Calculated properties

Q: What does HISS give for MoPdGe (P-62m, no. 189)?
A: The computed band gap is 0.00 eV.